Ni₈N (No. 136)
functional: DFT (r2SCAN)
remark: doubtful
lowest optical phonon at the zone centre (negative if imaginary): -50.04 cm⁻¹